Formula & Symmetry & Method & ΔE$_f$ [eV/atom] \\
\hline
MoAl5 & P-62m & MACE-MPA-0 (machine-learned potential) & -0.2 \\